Simulation summary

[r2SCAN on r2SCAN+rVV10 geometries] freestanding (1̄11)-oriented monoclinic ZrO₂ (P21/c) thin film with a thickness of 6 cation layers, with 2 H2O taken up on each face, doped with 2 Al for Zr and 1 O vacancy per 44 Å² cell, dopants in the outermost cation layer (remark: the same calculation in r2SCAN+rVV10 missed its lab check; includes a lasting rearrangement of the host): dopant site energy relative to the mid-film position (negative = more stable) = -1.046 eV per Al